Calculated properties

Calculations on the band of the Hf-O stretch of OH bonded to Al and Hf (mixed with the Al-O stretch of OH bonded to Al and Hf; one mode per cell) at the reacting site after the step Hf-O-H* + AlMe3 → Hf-O-AlMe2* + CH4 (earlier: HfCl4 binds at O-H and loses Cl as HCl, then H2O replaces the grafted group's Cl with OH, releasing HCl (three times)) on OH-terminated α-cristobalite SiO<sub>2</sub>(101) with 4.9 single Si-OH groups per nm² (1.6 nm² supercell) with r²SCAN+rVV10 (remark: not checked against measurements; the product may have lower forms) yield an out-of-plane IR intensity per cell of 12 km/mol.